Calculated properties

crystal & method & result \\
\hline
gas-phase ligand exchange SnCl2 + Si(CH3)3(N(CH3)2) → Sn(N(CH3)2)Cl + SiCl(CH3)3 & ωB97X-D3(BJ) & bond length r(Sn–Cl) (reactant 1, reacting bond) 2.35 Å; BO_Mayer(Sn–Cl) of the reacting bond in reactant 1 1.01; net charge on the Sn atom in reactant 1 by Hirshfeld partitioning 0.49 e; second reactant's reacting Si–N bond length 1.74 Å; Mayer bond order of the reacting Si-N bond in the second reactant 1.07; Si Hirshfeld charge (reactant 2) 0.41 e \\
abstraction reaction SnCl2 + GeH3 → SnCl + GeH3Cl in the gas phase & ωB97X-D3(BJ) & bond length r(Sn–Cl) (reactant 1, reacting bond) 2.35 Å; BO_Mayer(Sn–Cl) of the reacting bond in reactant 1 1.01; net charge on the Sn atom in reactant 1 by Hirshfeld partitioning 0.49 e \\